TASK run on C on O's site with added H near the interface of amorphous Al2O3 on β-Ga2O3(-201), β-Ga2O3, d = 0.8 Å from interface 1 (remark: one site in one model; a metastable level in HSE06; the passivant doesn't stay bonded at the defect; includes a wider rearrangement of the stack; an unsure charge correction; the same calculation in HSE06 missed its lab check) finished: defect transition energy (+5/+4) measured upward from the top of the β-Ga2O3 valence band = 2.96 eV
HISS run on oxygen vacancy close to the interface between amorphous SiO2 and (-201) β-Ga2O3, a-SiO2 side, 3.1 Å from interface 2, site with 2 Si nearest neighbors (remark: one site in one model; a metastable level in HSE06; not converged with the cell's size; the same calculation in HSE06 missed its lab check) finished: defect transition energy (+1/0) measured upward from the top of the β-Ga2O3 valence band = 2.19 eV